amorphous gallium zinc oxide with an atomic Ga:Zn ratio of 5:1, O atom (bonded to 3 Ga; 3.51 Å from the defect) at interstitial H (charge +1; as a hydroxyl; nearest metals Ga at 2.4 Å, Zn at 2.5 Å, Zn at 2.5 Å, Ga at 2.6 Å and Ga at 2.8 Å) by r²SCAN (remark: not checked against measurements; a learned potential made the glass; without the cell's charged background, about 0.2 eV higher per unit of positive charge; with the core hole its sign may differ) => O 1s XPS binding energy shift (initial-state approximation) referenced to the mean of all O sites in the defect-free film 0.88 eV, ΔEB(O 1s, initial state) with respect to the same site in the defect-free cell 0.12 eV
amorphous gallium zinc oxide with an atomic Ga:Zn ratio of 1:2, O atom (bonded to 1 Ga and 2 Zn; 2.85 Å from the defect) at interstitial H (charge -1; as a hydroxyl; nearest metals Ga at 2.3 Å, Zn at 2.4 Å, Ga at 2.6 Å, Ga at 2.7 Å and Zn at 2.8 Å) by r²SCAN (remark: not checked against measurements; a learned potential made the glass; it may ionize in a larger cell; metals trap two of the electrons, and in HSE06 such forms are almost never as stable as charge +1; without the cell's charged background, about 0.2 eV higher per unit of positive charge; with the core hole its sign may differ) => O 1s XPS binding energy shift (initial-state approximation) referenced to the mean of all O sites in the defect-free film -0.24 eV, ΔEB(O 1s, initial state) with respect to the same site in the defect-free cell -0.33 eV
amorphous indium zinc oxide with an atomic In:Zn ratio of 1:2, O atom (bonded to 2 In and 2 Zn; 2.61 Å from the defect) at an O vacancy with one H 2.9 Å away (charge -1; as H on metal; the missing O was bonded to 1 In and 3 Zn; the metals nearest to the vacant site are Zn at 1.5 Å, Zn at 1.6 Å, Zn at 1.9 Å, In at 2.7 Å and In at 2.9 Å) by r²SCAN (remark: not checked against measurements; a learned potential made the glass; metals trap two of the electrons, and in HSE06 such forms are almost never as stable as charge +1; without the cell's charged background, about 0.2 eV higher per unit of positive charge; with the core hole its sign may differ) => O 1s XPS binding energy shift (initial-state approximation) referenced to the mean of all O sites in the defect-free film 0.43 eV, ΔEB(O 1s, initial state) with respect to the same site in the defect-free cell 0.15 eV
amorphous In-Zn oxide (In:Zn = 1:5), O atom (bonded to 2 In and 2 Zn; 2.95 Å from the defect) at interstitial H (charge -1; as a hydroxyl; nearest metals Zn at 2.5 Å, Zn at 2.5 Å, Zn at 2.6 Å, Zn at 2.7 Å and In at 2.9 Å) by r²SCAN (remark: not checked against measurements; a learned potential made the glass; it may ionize in a larger cell; metals trap two of the electrons, and in HSE06 such forms are almost never as stable as charge +1; includes a lasting rearrangement of the glass; without the cell's charged background, about 0.2 eV higher per unit of positive charge; with the core hole its sign may differ) => O 1s XPS binding energy shift (initial-state approximation) referenced to the mean of all O sites in the defect-free film 0.12 eV, ΔEB(O 1s, initial state) with respect to the same site in the defect-free cell -0.06 eV
amorphous 2:1:3 indium-gallium-zinc oxide, O atom (bonded to 1 In and 3 Zn; 3.05 Å from the defect) at interstitial H (charge +1; as a hydroxyl; nearest metals In at 2.4 Å, Zn at 2.4 Å, Zn at 2.5 Å, Zn at 2.6 Å and Zn at 2.7 Å) by r²SCAN (remark: not checked against measurements; a learned potential made the glass; without the cell's charged background, about 0.2 eV higher per unit of positive charge; with the core hole its sign may differ) => O 1s XPS binding energy shift (initial-state approximation) referenced to the mean of all O sites in the defect-free film -0.60 eV, ΔEB(O 1s, initial state) with respect to the same site in the defect-free cell 0.06 eV
amorphous Ga-Zn oxide (Ga:Zn = 1:5), O atom (bonded to 4 Zn; 3.04 Å from the defect) at interstitial H (charge -1; as H on metal; nearest metals Zn at 1.6 Å, Zn at 1.7 Å, Zn at 2.4 Å, Zn at 2.4 Å and Zn at 3.0 Å) by r²SCAN (remark: not checked against measurements; a learned potential made the glass; usually not the lowest form at this charge; without the cell's charged background, about 0.2 eV higher per unit of positive charge; with the core hole its sign may differ) => O 1s XPS binding energy shift (initial-state approximation) referenced to the mean of all O sites in the defect-free film 0.13 eV, ΔEB(O 1s, initial state) with respect to the same site in the defect-free cell -0.05 eV
amorphous In-Ga-Zn oxide (In:Ga:Zn = 1:1:4), O atom (bonded to 4 Zn; 2.66 Å from the defect) at interstitial H (charge -1; as H on metal; nearest metals In at 1.8 Å, In at 2.1 Å, Zn at 2.2 Å, Zn at 2.4 Å and Zn at 3.2 Å) by r²SCAN (remark: not checked against measurements; a learned potential made the glass; usually not the lowest form at this charge; without the cell's charged background, about 0.2 eV higher per unit of positive charge; with the core hole its sign may differ) => O 1s XPS binding energy shift (initial-state approximation) referenced to the mean of all O sites in the defect-free film 0.07 eV, ΔEB(O 1s, initial state) with respect to the same site in the defect-free cell -0.12 eV
amorphous In-Ga-Zn oxide (In:Ga:Zn = 3:1:1), O atom (bonded to 2 In and 2 Zn; 3.86 Å from the defect) at interstitial H (charge -1; as H on metal; nearest metals Zn at 1.9 Å, In at 1.9 Å, In at 2.1 Å, In at 3.1 Å and In at 3.2 Å) by r²SCAN (remark: not checked against measurements; a learned potential made the glass; usually not the lowest form at this charge; includes a lasting rearrangement of the glass; without the cell's charged background, about 0.2 eV higher per unit of positive charge; with the core hole its sign may differ) => O 1s XPS binding energy shift (initial-state approximation) referenced to the mean of all O sites in the defect-free film -0.32 eV, ΔEB(O 1s, initial state) with respect to the same site in the defect-free cell -0.03 eV
amorphous In-Ga-Zn oxide (In:Ga:Zn = 1:4:1), O atom (bonded to 3 Ga; 3.68 Å from the defect) at an O vacancy (charge +2; the missing O was bonded to 3 Ga; nearest metals Ga at 1.7 Å, Ga at 2.3 Å, Ga at 2.3 Å, Ga at 3.4 Å and Ga at 3.6 Å) by r²SCAN (remark: not checked against measurements; a learned potential made the glass; without the cell's charged background, about 0.2 eV higher per unit of positive charge; with the core hole its sign may differ) => O 1s XPS binding energy shift (initial-state approximation) referenced to the mean of all O sites in the defect-free film -0.07 eV, ΔEB(O 1s, initial state) with respect to the same site in the defect-free cell -0.26 eV
amorphous gallium zinc oxide with an atomic Ga:Zn ratio of 2:1, O atom (bonded to 2 Ga and 1 Zn; to 3 Ga without the defect; 3.86 Å from the defect) at interstitial H (charge -1; as a hydroxyl; nearest metals Ga at 2.3 Å, Zn at 2.5 Å, Ga at 2.7 Å, Zn at 2.8 Å and Ga at 2.9 Å) by r²SCAN (remark: not checked against measurements; a learned potential made the glass; metals trap two of the electrons; without the cell's charged background, about 0.2 eV higher per unit of positive charge; with the core hole its sign may differ) => O 1s XPS binding energy shift (initial-state approximation) referenced to the mean of all O sites in the defect-free film -0.30 eV, ΔEB(O 1s, initial state) with respect to the same site in the defect-free cell -0.77 eV
amorphous InGaZnO4, O atom (bonded to 1 Ga and 3 Zn; 3.83 Å from the defect) at an O vacancy holding one H (charge -1; as H on metal; the missing O was bonded to 2 In, 1 Ga and 1 Zn; nearest metals In at 1.8 Å, Zn at 1.9 Å, Ga at 2.3 Å, In at 2.6 Å and Zn at 3.0 Å) by r²SCAN (remark: not checked against measurements; a learned potential made the glass; it may ionize in a larger cell; metals trap two of the electrons, and in HSE06 such forms are almost never as stable as charge +1; without the cell's charged background, about 0.2 eV higher per unit of positive charge; with the core hole its sign may differ) => O 1s XPS binding energy shift (initial-state approximation) referenced to the mean of all O sites in the defect-free film 0.19 eV, ΔEB(O 1s, initial state) with respect to the same site in the defect-free cell 0.01 eV
amorphous 1:3:6 indium-gallium-zinc oxide, O atom (neighbours Ga at 1.82 Å (which has 4 O), Ga at 1.84 Å (4 O), Zn at 1.97 Å (4 O)), quenched, defect-free, sample ID 6 by r²SCAN (remark: not checked against measurements; a learned potential made the glass) => O 1s XPS binding energy shift (initial-state approximation) referenced to the mean of all O sites in the defect-free film 0.43 eV
amorphous 1:2:1 indium-gallium-zinc oxide, O atom (bonded to 1 In and 2 Ga; 2.71 Å from the defect) at interstitial H (charge +1; as a hydroxyl; nearest metals Ga at 2.3 Å, Ga at 2.6 Å, In at 2.7 Å, Ga at 2.8 Å and In at 3.0 Å) by r²SCAN (remark: not checked against measurements; a learned potential made the glass; without the cell's charged background, about 0.2 eV higher per unit of positive charge; with the core hole its sign may differ) => O 1s XPS binding energy shift (initial-state approximation) referenced to the mean of all O sites in the defect-free film 0.10 eV, ΔEB(O 1s, initial state) with respect to the same site in the defect-free cell 0.26 eV
amorphous In-Ga-Zn oxide (In:Ga:Zn = 10:1:1), O atom (bonded to 2 In and 1 Zn; 3.19 Å from the defect) at an O vacancy (charge +2; the missing O was bonded to 2 In and 1 Zn; nearest metals Zn at 2.2 Å, In at 2.3 Å, In at 2.9 Å, Ga at 3.0 Å and In at 3.6 Å) by r²SCAN (remark: not checked against measurements; a learned potential made the glass; without the cell's charged background, about 0.2 eV higher per unit of positive charge; with the core hole its sign may differ) => O 1s XPS binding energy shift (initial-state approximation) referenced to the mean of all O sites in the defect-free film -0.17 eV, ΔEB(O 1s, initial state) with respect to the same site in the defect-free cell -0.01 eV
amorphous indium gallium oxide with an atomic In:Ga ratio of 2:1, O atom (bonded to 1 In and 2 Ga; 3.98 Å from the defect) at interstitial H (charge -1; as H on metal; nearest metals Ga at 1.6 Å, In at 2.1 Å, Ga at 3.0 Å, Ga at 3.1 Å and Ga at 3.4 Å) by r²SCAN (remark: not checked against measurements; a learned potential made the glass; usually not the lowest form at this charge; without the cell's charged background, about 0.2 eV higher per unit of positive charge; with the core hole its sign may differ) => O 1s XPS binding energy shift (initial-state approximation) referenced to the mean of all O sites in the defect-free film 0.13 eV, ΔEB(O 1s, initial state) with respect to the same site in the defect-free cell 0.02 eV
amorphous indium gallium oxide with an atomic In:Ga ratio of 1:1, O atom (neighbours Ga at 1.86 Å (which has 4 O), In at 2.09 Å (5 O), In at 2.12 Å (6 O)), quenched, defect-free, sample ID 8 by r²SCAN (remark: not checked against measurements; a learned potential made the glass) => O 1s XPS binding energy shift (initial-state approximation) referenced to the mean of all O sites in the defect-free film 0.07 eV
amorphous In-Ga-Zn oxide (In:Ga:Zn = 3:2:1), O atom (bonded to 2 In and 1 Ga; 2.96 Å from the defect) at an O vacancy (charge 0; the missing O was bonded to 1 In and 2 Ga; nearest metals Ga at 1.5 Å, Ga at 1.7 Å, In at 2.7 Å, Ga at 3.3 Å and Zn at 3.6 Å) by r²SCAN (remark: not checked against measurements; a learned potential made the glass; with the core hole its sign may differ) => O 1s XPS binding energy shift (initial-state approximation) referenced to the mean of all O sites in the defect-free film -0.40 eV, ΔEB(O 1s, initial state) with respect to the same site in the defect-free cell -0.24 eV
amorphous 2:3:1 indium-gallium-zinc oxide, O atom (bonded to 2 In and 1 Ga; 3.47 Å from the defect) at an O vacancy holding one H (charge +1; as H on metal; the missing O was bonded to 2 In and 2 Ga; nearest metals Ga at 1.9 Å, Ga at 2.2 Å, In at 2.4 Å, In at 2.4 Å and Zn at 3.5 Å) by r²SCAN (remark: not checked against measurements; a learned potential made the glass; without the cell's charged background, about 0.2 eV higher per unit of positive charge; with the core hole its sign may differ) => O 1s XPS binding energy shift (initial-state approximation) referenced to the mean of all O sites in the defect-free film 0.22 eV, ΔEB(O 1s, initial state) with respect to the same site in the defect-free cell 0.19 eV
amorphous In-Ga-Zn oxide (In:Ga:Zn = 5:1:6), O atom (bonded to 3 In and 1 Zn; 2.82 Å from the defect) at interstitial H (charge -1; as a hydroxyl; nearest metals Zn at 2.6 Å, In at 2.7 Å, Ga at 2.8 Å, In at 2.9 Å and In at 2.9 Å) by r²SCAN (remark: not checked against measurements; a learned potential made the glass; it may ionize in a larger cell; metals trap two of the electrons, and in HSE06 such forms are almost never as stable as charge +1; without the cell's charged background, about 0.2 eV higher per unit of positive charge; with the core hole its sign may differ) => O 1s XPS binding energy shift (initial-state approximation) referenced to the mean of all O sites in the defect-free film 0.01 eV, ΔEB(O 1s, initial state) with respect to the same site in the defect-free cell -0.06 eV
amorphous indium gallium oxide with an atomic In:Ga ratio of 3:1, O atom (bonded to 3 In; 3.42 Å from the defect) at interstitial H (charge -1; as a hydroxyl; nearest metals Ga at 2.7 Å, Ga at 2.7 Å, In at 2.8 Å, In at 2.8 Å and Ga at 3.2 Å) by r²SCAN (remark: not checked against measurements; a learned potential made the glass; metals trap two of the electrons, and in HSE06 such forms are almost never as stable as charge +1; includes a lasting rearrangement of the glass; without the cell's charged background, about 0.2 eV higher per unit of positive charge; with the core hole its sign may differ) => O 1s XPS binding energy shift (initial-state approximation) referenced to the mean of all O sites in the defect-free film -0.16 eV, ΔEB(O 1s, initial state) with respect to the same site in the defect-free cell 0.20 eV
amorphous 2:1:2 indium-gallium-zinc oxide, O atom (bonded to 2 In and 1 Zn; to 2 In, 1 Ga and 1 Zn without the defect; 3.52 Å from the defect) at interstitial H (charge +1; as a hydroxyl; nearest metals In at 2.6 Å, In at 2.7 Å, Ga at 2.7 Å, In at 2.8 Å and In at 3.0 Å) by r²SCAN (remark: not checked against measurements; a learned potential made the glass; without the cell's charged background, about 0.2 eV higher per unit of positive charge; with the core hole its sign may differ) => O 1s XPS binding energy shift (initial-state approximation) referenced to the mean of all O sites in the defect-free film -0.35 eV, ΔEB(O 1s, initial state) with respect to the same site in the defect-free cell -0.18 eV
amorphous indium gallium oxide with an atomic In:Ga ratio of 1:5, O atom (bonded to 1 In and 2 Ga; 2.80 Å from the defect) at an O vacancy holding one H (charge +1; as H on metal; the missing O was bonded to 1 In and 2 Ga; nearest metals Ga at 1.7 Å, In at 2.2 Å, Ga at 2.8 Å, Ga at 3.0 Å and Ga at 3.3 Å) by r²SCAN (remark: not checked against measurements; a learned potential made the glass; includes a lasting rearrangement of the glass; without the cell's charged background, about 0.2 eV higher per unit of positive charge; with the core hole its sign may differ) => O 1s XPS binding energy shift (initial-state approximation) referenced to the mean of all O sites in the defect-free film -0.34 eV, ΔEB(O 1s, initial state) with respect to the same site in the defect-free cell 0.22 eV
amorphous In-Zn oxide (In:Zn = 1:3), O atom (bonded to 2 In and 1 Zn; 2.75 Å from the defect) at interstitial H (charge -1; as H on metal; nearest metals Zn at 1.6 Å, In at 1.9 Å, Zn at 2.7 Å, Zn at 3.0 Å and Zn at 3.1 Å) by r²SCAN (remark: not checked against measurements; a learned potential made the glass; usually not the lowest form at this charge; without the cell's charged background, about 0.2 eV higher per unit of positive charge; with the core hole its sign may differ) => O 1s XPS binding energy shift (initial-state approximation) referenced to the mean of all O sites in the defect-free film -0.22 eV, ΔEB(O 1s, initial state) with respect to the same site in the defect-free cell 0.06 eV
amorphous Ga2O3, O atom (bonded to 3 Ga; to 2 Ga without the defect; 3.14 Å from the defect) at an O vacancy (charge 0; the missing O was bonded to 3 Ga; nearest metals Ga at 1.4 Å, Ga at 1.7 Å, Ga at 2.3 Å, Ga at 3.0 Å and Ga at 3.6 Å) by r²SCAN (remark: not checked against measurements; a learned potential made the glass; with the core hole its sign may differ) => O 1s XPS binding energy shift (initial-state approximation) referenced to the mean of all O sites in the defect-free film -0.58 eV, ΔEB(O 1s, initial state) with respect to the same site in the defect-free cell 0.17 eV